ordered Sn0.125Ge0.125Si0.75 (R3m) by PBE → formation energy 0.08 eV per atom